Q: What does r2SCAN+rVV10 give for rhombohedral Ca2PdAl (space group R3m)?
A: The magnetization M is 0.01 μB per atom.

Q: What does r2SCAN give for hexagonal strontium sulfate (SrSO4) (space group P6_422) (at T = 300 K)?
A: The lattice thermal conductivity κL is 3.0 W/(m·K), the κL (isotopically pure) is 3.1 W/(m·K), the κ_lat (grain size 100 nm) is 2.3 W/(m·K), the thermal diffusivity of the lattice is 1.8 mm²/s and the Cv-weighted anharmonic phonon linewidth as % of frequency is 1.9.
As measured, SrSO4 (celestite, Pnma) has a thermal conductivity of 1.88 W/(m K) (single crystal, 273 K, crystal orientation unknown).

Task: estimate the r2SCAN result for tetragonal Sc2MgPt (space group P4/mmm).
Answer: Vzz(Pt) -13.3 ×10²¹ V/m² and EFG asymmetry (Pt) 0.00

Q: What does r2SCAN + SOC give for SrZnMnF6 (space group P312)?
A: The orbital moment of Mn for c-axis magnetisation is 0.002 μ_B and the Mn orbital moment for magnetization along [1 −1 0] is 0.002 μ_B.

Task: estimate the r2SCAN with HSE06 band edges result for the point defect Ni_{Sc} in pyrochlore scandium disilicate (at the defect's most favorable μ limit).
Answer: energy of defect formation with the Fermi level at the gap centre -0.08 eV

Q: What does MS2 give for half-Heusler HfPdSn?
A: The formation energy per atom is -0.76 eV atom⁻¹.

Q: What does r2SCAN with HSE06 band edges give for the point defect Gd_{Cd} in orthorhombic ordered Mg0.25Cd0.75O (space group Pmmm) (2t (x, y, z) = (0.5, 0.5, 0.24), at the chemical potentials giving its lowest formation energy) (remark: further charges may be stable; Its formation energy is below zero at every Fermi level, so either the crystal takes up this defect in bulk, or a competing phase that would limit it isn't listed)?
A: The energy of defect formation with the Fermi level at the gap centre is -0.88 eV.

Task: estimate the r2SCAN result for K2Mg(H2P2O7)2·2H2O (space group P-1) (at 300 K).
Answer: median free path ℓ of the phonons that carry heat 8.5 nm and median τ of heat-carrying phonons 3.6 ps